Computed values

Rb3K2ReO6 in C2/m by DFT-r2SCAN => principal EFG component V_zz at the K site 4.24 ×10²¹ V/m², potassium electric field gradient (EFG) asymmetry parameter 0.07, magnitude of e²qQ/h at the K site 6.18 MHz, highest K NQR frequency 3.09 MHz, principal EFG component V_zz at the Re site 0.50 ×10²¹ V/m², rhenium electric field gradient (EFG) asymmetry parameter 0.30
Yb4As3 in I-43d by DFT-r2SCAN => enthalpy of formation -1.5 eV/atom